| crystal | system | functional | remark | infrared intensity per cell, sum of the two in-plane polarizations [km/mol] |
|---|---|---|---|---|
| Q³ α-cristobalite SiO2(101) surface (4.9 SiOH nm⁻²) | band of the twist of CH2 bonded to two C (the higher in wavenumber of 2 such; one mode per cell) at the reacting site after the step O-H* + Ir(MeCp)(chd) → O-Ir(chd)* + MeCpH (chd = 1,3-cyclohexadiene), lateral cell size 1.6 nm² | PBEsol | not checked against measurements; the product may have lower forms; rough, from few k-points | 4.3 |